First-principles data

ωB97X-D3(BJ) run on gaseous Rh(NO)⁻, doublet, anion of: nitrosylrhodium finished: distance between the rhodium and nitrogen atoms = 1.692 Å
ωB97X-D3(BJ) run on gas-phase protolysis Rh(acac)(cod) + N2H4 → Rh(NH2NH)(cod) + Hacac, Hacac: acetylacetone (enol), acac: acetylacetonate, cod: 1,5-cyclooctadiene finished: Rh–N internuclear separation for the new bond in the first-listed product = 1.99 Å, Mayer bond order between the newly bonded Rh and N atoms in the first product = 1.17, first product's Hirshfeld charge on rhodium = 0.28 e, H-O bond length in the second product (bond formed by the reaction) = 1.01 Å, second-product Mayer bond order for the newly created H–O bond = 0.86
ωB97X-D3(BJ) run on gaseous Rh(Me-amd)2, name: bis(N,N'-dimethylacetamidinato)rhodium finished: r(Rh-N) (center to ligand) = 2.034 Å, smallest N–Rh–N bond angle = 64 °, maximum N–Rh–N valence angle = 180 °
ωB97X-D3(BJ) run on gaseous Rh(N2), name: (dinitrogen)rhodium finished: r(Rh-N) (center to ligand) = 1.926 Å
ωB97X-D3(BJ) run on formation of Rh(N(CH₃)₂)(CO)₂ and SiH₃Cl from RhCl(CO)₂ and SiH₃N(CH₃)₂ by gas-phase ligand exchange finished: Rh–N internuclear separation for the new bond in the first-listed product = 1.91 Å, Mayer bond order between the newly bonded Rh and N atoms in the first product = 0.80, first product's Hirshfeld charge on rhodium = 0.22 e, Si-Cl bond length in the second product (bond formed by the reaction) = 2.05 Å, second-product Mayer bond order for the newly created Si–Cl bond = 1.13, net charge on Si in the second product from Hirshfeld population analysis = 0.34 e
ωB97X-D3(BJ) run on product complex of the gas-phase protolysis Rh(Me-amd)(CO)2 + HI → RhI(CO)2 + HMe-amd, singlet; HMe-amd: N,N'-dimethylacetamidine, Me-amd: N,N'-dimethylacetamidinate finished: Rh-N bond length (bond that breaks during the reaction) = 2.09 Å, Rh–N Mayer BO (bond cleaved in the reaction) = 0.37, H-I bond length (bond that breaks during the reaction) = 3.17 Å, H–I Mayer BO (bond cleaved in the reaction) = 0.00, Rh–I separation for the bond created by the reaction = 2.62 Å, Rh-I MBO (bond formed on reaction) = 0.81
ωB97X-D3(BJ) run on homogeneous gas-phase conversion of RhCl(CO)₂ to Rh(N(CH₃)₂)(CO)₂ by ligand exchange with Al(N(CH₃)₂)3 releasing Al(N(CH₃)₂)2Cl finished: Rh–N internuclear separation for the new bond in the first-listed product = 1.91 Å, Mayer bond order between the newly bonded Rh and N atoms in the first product = 0.80, first product's Hirshfeld charge on rhodium = 0.22 e, Al-Cl bond length in the second product (bond formed by the reaction) = 2.10 Å, second-product Mayer bond order for the newly created Al–Cl bond = 1.13, net charge on Al in the second product from Hirshfeld population analysis = 0.57 e
ωB97X-D3(BJ) run on gaseous Rh(NH2)2⁺, singlet, cation of: diamidorhodium (remark: a ground state's spin is unsure) finished: r(Rh-N) (center to ligand) = 1.825 Å, angle N-Rh-N = 123 °